Simulation summary

Q: What does r²SCAN give for Cr2TiTa2C5 (No. 160)?
A: The net magnetic moment μ is 0.5 Bohr magnetons per atom.

Q: What does optPBE-vdW give for BaCeCo2O6 (P4/mmm) (at 4 GPa) (remark: doubtful)?
A: The net magnetic moment μ is 0.0 Bohr magnetons per atom.

Task: estimate the PBEsol+SOC result for CsTiI3 (No. 194) (+2% biaxial strain parallel to (10-10)).
Answer: net magnetic moment μ 0.3 Bohr magnetons per atom

Q: What does r²SCAN give for NpIn3 (No. 221)?
A: The net magnetic moment μ is 0.0 Bohr magnetons per atom.

Task: estimate the HSE12 result for Ti2ZrMoS8 (No. 10) (under uniaxial strain of -1.5% in the [100] direction).
Answer: net magnetic moment μ 0.2 Bohr magnetons per atom

Q: What does r²SCAN give for Cr5NiS8 (No. 10)?
A: The net magnetic moment μ is 1.2 Bohr magnetons per atom.

Q: What does HSE06 give for vanadium(IV) telluride (No. 187) (using the MoTe2 cell parameters)?
A: The net magnetic moment μ is 0.3 Bohr magnetons per atom.

Q: What does LDA give for Co6InO8 (Fm-3m)?
A: The net magnetic moment μ is 0.5 Bohr magnetons per atom.